First-principles data

the Σ17 (223)[1-10] symmetric tilt grain boundary in bcc W by DFT (PBEsol) (remark: not checked against measurements) → work of separation (W_sep) 5.53 J/m^2